Calculated properties

We ran DD-r²SCAN on Hf-site Au (Au(Hf)) in hafnium zirconium oxide (HfZrO4) (Pc) (spin-polarized, total moment 0 μB at charge state +1 and 1 μB at charge state 0) (remark: the host also self-traps holes; such barriers missed their lab check, and real ones can be far lower) and found that its classical capture barrier from the configuration-coordinate curves (hole capture at charge 0) is 0.01 eV and its Marcus capture barrier (hole capture at charge 0) is 0.00 eV.

We ran PBEsol on polar Pca2₁ Hf0.5Zr0.5O2 containing Er on 6.25% of cation sites together with compensating O-site vacancies on 1.56% of O sites (epitaxially strained to the (001) plane of the polar phase at 0% biaxial strain, in its own lowest-energy orientation, single Hf15Zr15Er2O63 SQS) (remark: not checked against measurements) and found that its shortest edge of the pseudocubic cell is 5.049 Å, its middle edge of the pseudocubic cell is 5.083 Å and its longest edge of the pseudocubic cell is 5.252 Å.

We ran HSE06 ΔSCF on r²SCAN+rVV10 geometries on an O atom (bonded to C and Al) of intact adsorbed Al(OEt)3 on α-cristobalite SiO2 (101) with silanol number αOH = 4.9 nm⁻² (single silanols) (surface concentration Γ = 0.61 nm⁻²) (remark: its lab check passed, but had no case like this) and found that its core-level O 1s binding energy (from the vacuum level of the adsorbate-free surface, calibrated to one measured line) is 536.54 eV and its core-level O 1s binding-energy shift (relative to the substrate's own line) is -1.41 eV.

When an H atom (neighbours Ga at 1.70 Å (which has 4 O), Zn at 1.77 Å (3 O); nearest O at 2.57 and 2.57 Å) at interstitial H (charge -1; as H on metal; nearest metals Ga at 1.7 Å, Zn at 1.8 Å, Ga at 2.7 Å, Ga at 3.1 Å and In at 3.2 Å) in amorphous oxide with a metal composition of In:Ga:Zn = 2:3:1 is calculated with HSE06 on r²SCAN geometries (remark: such values missed their lab check, which had only other elements; a learned potential made the glass; usually not the lowest form at this charge), the quadrupole coupling C_Q of ²H is 0.067 MHz and the field-gradient asymmetry η is 0.15.